{"formula": "MoTa2W3", "sg": "P-3m1", "xc": "HSE06 hybrid DFT", "theoretical electronic band gap [eV]": 0.00}
{"formula": "Bi₄P₂Se₃S", "sg": "Cm, #8", "xc": "r2SCAN meta-GGA", "average volume per atom [Å³ per atom]": 27.3}